Formula, Case, Method, Remark, Lowest principal static dielectric constant, Intermediate principal component of the diagonalized static dielectric tensor, Static relative permittivity εr (maximum principal value)
SrZrO₃-based perovskite alloy with 1 Sc on the Zr sublattice and 1 F on the O sublattice per 8 formula units, "lowest-energy config. found, stress = 0, SG P1, pseudocubic a ≤ b ≤ c, single domain, 0 K, const. strain", r2SCAN+rVV10 with PBEsol's Born charges and ε∞, "this method missed its lab check; the cell is polar, so this may be a frozen ferroelectric's response", 27.9, 30.8, 33.1
perovskite-phase SrZrO₃ with C occupying 1 of the Zr sites in 8 formula units, "σ = 0, SG P1, apc ≤ bpc ≤ cpc, single-domain, T = 0 K, constant strain", LDA, the same calculation in r2SCAN+rVV10 missed its lab check, 24.7, 24.8, 29.4
SrTiO₃-based perovskite alloy with 2 Nd on the Sr sublattice and 2 Al on the Ti sublattice per 8 formula units, "one quasi-random cell, stress-free, space group Amm2, pseudocubic axes a ≤ b ≤ c, single domain at 0 K and fixed strain", LDA, "the same calculation in r2SCAN+rVV10 missed its lab check; functionals disagree on whether it's polar; the cell is polar, so this may be a frozen ferroelectric's response; omits the quantum motion that keeps real SrTiO3 non-polar", 73.3, 124, 267